[r2SCAN+rVV10] ZrO2:Mn (Pca2₁, 3.12% cation-site substitution, 1.56% of O sites vacant for charge balance), no applied stress, one quasirandom Zr31MnO63 supercell, single-domain homogeneous reversal by way of the T phase (P4_2/nmc) (remark: this method missed its lab check; real films switch at far lower fields): intrinsic Ec from the steepest slope of the path (forward) = 8.9 MV/cm, homogeneous-switching coercive field from the path's steepest slope, backward = 7.0 MV/cm
[r2SCAN+rVV10] vacancy-compensated 12.5 cation% Al-doped HfO2 in the polar Pca21 structure (3.12% of O sites vacant, dopants grouped on neighbouring cation sites), polar–spacer layer exchange pathway, uniform ferroelectric switching in a Hf28Al4O62 supercell at zero stress (remark: this method missed its lab check; real films switch at far lower fields): intrinsic Ec from the steepest slope of the path (forward) = 13.5 MV/cm, homogeneous-switching coercive field from the path's steepest slope, backward = 12.8 MV/cm